Computed values

| crystal | system | method | remark | +1/-1 CTL with respect to the VBM of Si [eV] |
|---|---|---|---|---|
| a regular Si-Si bond with added H near the interface of SiO2 on Si(001) | 0.2 Å into the amorphous SiO2 from interface 2 | DFT (r2SCAN) | one site in one model; the passivant doesn't stay bonded at the defect; the defect moves or rebonds away from this site; the same calculation in HSE06 missed its lab check | 0.54 |